When MoF5 adsorbed on Si-terminated tetragonal MoSi2(112) is calculated with optB88-vdW//rev-vdW-DF2 (remark: the same calculation in rev-vdW-DF2 missed its lab check on binding energies), the harmonic free energy of adsorption at 10 Pa (200 °C) is -1.44 eV, the harmonic free energy of adsorption at 10 Pa (300 °C) is -1.15 eV and the harmonic free energy of adsorption at 10 Pa (400 °C) is -0.87 eV.

We ran rev-vdW-DF2 on Ti(C6H6)2 adsorbed on C54-TiSi2(111) with Si termination (remark: this method missed its lab check on binding energies) and found that its harmonic free energy of adsorption at 10 Pa (200 °C) is 0.31 eV, its harmonic free energy of adsorption at 10 Pa (300 °C) is 0.58 eV and its harmonic free energy of adsorption at 10 Pa (400 °C) is 0.84 eV.

When Ru(dmpd)2 adsorbed on Ru(10-11) (dmpd: 2,4-dimethylpentadienyl) is calculated with r2SCAN+rVV10//rev-vdW-DF2 (remark: the same calculation in rev-vdW-DF2 missed its lab check on binding energies), the harmonic free energy of adsorption at 10 Pa (200 °C) is -0.48 eV, the harmonic free energy of adsorption at 10 Pa (300 °C) is -0.20 eV and the harmonic free energy of adsorption at 10 Pa (400 °C) is 0.07 eV.

We ran rev-vdW-DF2 on adsorbed Al(CH3)BrCl on Al-terminated Al3Ta(110) (remark: this method missed its lab check on binding energies) and found that its harmonic free energy of adsorption at 10 Pa (200 °C) is -0.70 eV, its harmonic free energy of adsorption at 10 Pa (300 °C) is -0.43 eV and its harmonic free energy of adsorption at 10 Pa (400 °C) is -0.16 eV.

When AlCpCl2 adsorbed on Al-terminated θ-CuAl2(001) is calculated with RPBE//rev-vdW-DF2 (remark: the same calculation in rev-vdW-DF2 missed its lab check on binding energies), the harmonic free energy of adsorption at 10 Pa (200 °C) is 0.48 eV, the harmonic free energy of adsorption at 10 Pa (300 °C) is 0.74 eV and the harmonic free energy of adsorption at 10 Pa (400 °C) is 0.99 eV.

When SiH3OC(CH3)(CHC(CH3)(O))* on Rh(211) is calculated with r2SCAN+rVV10//rev-vdW-DF2 (remark: the same calculation in rev-vdW-DF2 missed its lab check on binding energies; a lower, chelated state may have been missed; the slab's lower magnetic state isn't used), the harmonic free energy of adsorption at 10 Pa (200 °C) is -1.40 eV, the harmonic free energy of adsorption at 10 Pa (300 °C) is -1.11 eV and the harmonic free energy of adsorption at 10 Pa (400 °C) is -0.81 eV.

When PtO2 on Pt(111) is calculated with optB88-vdW//rev-vdW-DF2 (remark: the same calculation in rev-vdW-DF2 missed its lab check on binding energies), the harmonic free energy of adsorption at 10 Pa (200 °C) is -1.64 eV, the harmonic free energy of adsorption at 10 Pa (300 °C) is -1.37 eV and the harmonic free energy of adsorption at 10 Pa (400 °C) is -1.11 eV.

When atomic F adsorbed on Mo/N-terminated β-Mo2N(001) is calculated with RPBE//rev-vdW-DF2 (remark: the same calculation in rev-vdW-DF2 missed its lab check on binding energies), the harmonic free energy of adsorption at 10 Pa (200 °C) is -3.88 eV, the harmonic free energy of adsorption at 10 Pa (300 °C) is -3.68 eV and the harmonic free energy of adsorption at 10 Pa (400 °C) is -3.47 eV.

We ran RPBE//rev-vdW-DF2 on CH2CCH2 on Mo(111) (remark: the same calculation in rev-vdW-DF2 missed its lab check on binding energies) and found that its harmonic free energy of adsorption at 10 Pa (200 °C) is -0.43 eV, its harmonic free energy of adsorption at 10 Pa (300 °C) is -0.17 eV and its harmonic free energy of adsorption at 10 Pa (400 °C) is 0.10 eV.

When adsorbed CH2NH on Co/Si-terminated CoSi(100) is calculated with optB88-vdW//rev-vdW-DF2 (remark: the same calculation in rev-vdW-DF2 missed its lab check on binding energies), the harmonic free energy of adsorption at 10 Pa (200 °C) is -0.54 eV, the harmonic free energy of adsorption at 10 Pa (300 °C) is -0.27 eV and the harmonic free energy of adsorption at 10 Pa (400 °C) is 0.00 eV.

When CH3CH2CH2CH3 on Ir(211) is calculated with optB88-vdW//rev-vdW-DF2 (remark: the same calculation in rev-vdW-DF2 missed its lab check on binding energies), the harmonic free energy of adsorption at 10 Pa (200 °C) is 0.33 eV, the harmonic free energy of adsorption at 10 Pa (300 °C) is 0.56 eV and the harmonic free energy of adsorption at 10 Pa (400 °C) is 0.79 eV.

We ran optB88-vdW//rev-vdW-DF2 on adsorbed SiCl3I on Si-terminated CoSi2(111) (remark: the same calculation in rev-vdW-DF2 missed its lab check on binding energies) and found that its harmonic free energy of adsorption at 10 Pa (200 °C) is 0.68 eV, its harmonic free energy of adsorption at 10 Pa (300 °C) is 0.93 eV and its harmonic free energy of adsorption at 10 Pa (400 °C) is 1.18 eV.